With PBEsol+D3(BJ), we obtain for Cd$_3$SSe$_3$TeZn$_2$ (space group Cm) (remark: doubtful: it includes the strain energy of another functional's geometry) a formation energy of -0.4 eV per atom.
With r2SCAN meta-GGA, we obtain for Hf$_3$Ir$_4$Sn$_4$Zr (space group Pm) a formation energy of -0.6 eV per atom.
Calculations on HfPbS$_4$Sr (space group Cmmm) with vdW-DF3-opt2 (remark: doubtful: it includes the strain energy of another functional's geometry) yield a formation energy of -1.5 eV per atom.
Calculations on VSnO2 (space group R-3m) with r2SCAN meta-GGA yield a formation energy of -1.9 eV per atom.
With PET-OMat-S (machine-learned potential), we obtain for Ge$_2$LaMn$_3$ (space group P6$_3$/mmc) a formation energy of -0.4 eV per atom.
Calculations on Ru4FeIr4 (space group I4/mmm) with r2SCAN meta-GGA (remark: doubtful) yield a formation energy of 0.0 eV per atom.
Calculations on AcBr$_2$I (space group Cmcm) with HSE06 hybrid DFT yield a formation energy of -2.2 eV per atom.
With SOGGA, we obtain for Al$_4$Pt$_3$Rh (space group Im$\bar{3}$m) a formation energy of -0.9 eV per atom.